Simulation summary

* CaMg2Rh (Pnma): r2SCAN mean force-constant self-term for Ca 63 N/m, mean force-constant self-term for Mg 70 N/m, mean force-constant self-term for Rh 73 N/m
* AgZn$_{2}$AlTe$_{4}$ (silver zinc aluminum telluride) (#121): r²SCAN+rVV10 mean force-constant self-term for Ag 59 N/m, mean force-constant self-term for Zn 82 N/m, mean force-constant self-term for Al 140 N/m, mean force-constant self-term for Te 124 N/m